Simulation summary

transition-state theory on rev-vdW-DF2//r2SCAN+rVV10 run on methylated amorphous SiO2 (a model of SiOCH), with 2.8 Si-CH3 and 1.4 OH per nm², reaction OH* + BuNH2 → C4H10N* + H2O (BuNH2 = butylamine), 1.45 nm² cell, gas at 10 Pa (remark: not checked against measurements; one patch of a glass that a learned potential made; the slab may have a lower form) finished: −kB d ln k_des/d(1/T) of the gaseous product at 250 °C = 0.28 eV, common logarithm of k_des in s⁻¹ for the volatile product at 250 °C = 12.3